First-principles data

Formula, Symmetry, Method, Remark, Effective mass of electrons [m₀]
GeSb2S4, "R3m, rhombohedral", DFT-LDA, doubtful: the gap is so narrow that the bands may be inverted, 0.15